{"formula": "KGa3", "sg": "I-4m2", "xc": "r2SCAN+rVV10", "calculated Kane energy of the transition across the least direct gap [eV]": 0.23}
{"formula": "trirutile-type MgTa2O6", "xc": "r²SCAN", "calculated Kane energy of the transition across the least direct gap [eV]": 0.00}